Simulation summary

(Al,Ti):HfO2, tetragonal P42/nmc, 12.5% Al plus 6.25% Ti cation-site substitution with compensating vacancies on 3.12% of O sites, zero pressure, one Hf26Al4Ti2O62 SQS by r²SCAN+rVV10 (remark: the tetragonal cell is distorted, and is tetragonal only on average) => volume per cation site 32.43 Å³
amorphous In-Ga-O with In:Ga = 1:2, O atom (bonded to 1 In and 3 Ga at 1.88 to 2.34 Å), quenched structure 1, no defects by DFT (r2SCAN) (remark: such values missed their lab check; a learned potential made the glass) => quadrupole coupling C_Q of ¹⁷O -2.97 MHz, field-gradient asymmetry η 0.79
LaRh3Si2 (P6/mmm) by DFT-PBEsol (remark: not checked against measurements; the lattice has imaginary phonons at 295 K in one or more functionals) => ballistic conductance per area (across the (0001) plane) 0.723 ×10¹⁵ S/m², ballistic conductance per area (across the (10-10) plane) 0.248 ×10¹⁵ S/m², ballistic conductance per area (across the (11-20) plane) 0.249 ×10¹⁵ S/m², ballistic conductance per area (across the (10-11) plane) 0.612 ×10¹⁵ S/m², ballistic conductance per area (mean over all planes) 0.452 ×10¹⁵ S/m²
step from cyclo[CH(O)CHCHCHCHCH]* and O* (initial state) to cyclo[CCHCH(O)CHCHCH]* and OH* (final state) on the Ir(211) facet by optB88-vdW//rev-vdW-DF2 (remark: not checked against measurements) => reaction energy (each species adsorbed separately) 0.57 eV
electron-impact cracking of TaCl2Br2 gas to TaCl2Br⁺ + Br + 2e⁻ by r²SCAN-D4//ωB97X-D3(BJ) (remark: not checked against measurements) => thermochemical threshold energy at 0 K 11.20 eV
HfO2 in the tetragonal P42/nmc phase with 6.25% aluminum and 6.25% niobium substitution on the cation sublattice, epitaxially strained to the (001) plane of the polar phase at 0% biaxial strain, in its own lowest-energy orientation, single Hf28Al2Nb2O64 SQS by r²SCAN+rVV10 (remark: the tetragonal cell is distorted, and is tetragonal only on average) => density 9.835 g/cm³, effective polar phonon frequency 271 cm-1
amorphous In-Ga-Zn-O (In:Ga:Zn = 2:1:1), O atom (neighbours Zn at 1.95 Å (which has 4 O), Zn at 2.01 Å (4 O), In at 2.04 Å (4 O), Zn at 2.34 Å (5 O); 3.06 Å from the defect) at an O vacancy (charge 0; the missing O was bonded to 3 In and 1 Zn; nearest metals Zn at 1.7 Å, In at 2.1 Å, In at 2.1 Å, In at 2.6 Å and In at 3.5 Å), 1 eV line broadening, absolute energy scale set by the measured peak of ZnO by r²SCAN with half a core hole (remark: not checked against measurements; a learned potential made the glass) => peak cross-section of the O K-edge absorption (1st of 3 peaks) 1.12 Mb, peak cross-section of the O K-edge absorption (2nd of 3 peaks) 0.87 Mb, peak cross-section of the O K-edge absorption (3rd of 3 peaks) 0.76 Mb
the reaction CH3CH(CH3)O* → CH3C(CH3)O* + H* on Mo(110) by r²SCAN+rVV10//rev-vdW-DF2 (remark: the same calculation in rev-vdW-DF2 missed its lab check) => activation barrier from the adsorbed reactant 0.83 eV